[DFT-r2SCAN] cubic Laves phase GdMg2: calculated band gap = 0.00 eV
[DFT-HSE06] Cs3CdBr5 (I4/mcm, no. 140): calculated band gap = 4.35 eV
[DFT-HSE06] NaLuF4 (sodium lutetium fluoride) (P3, no. 143): calculated band gap = 9.73 eV
[HSE06+D3] Hg3O2Cl2 (I213, no. 199): calculated band gap = 2.25 eV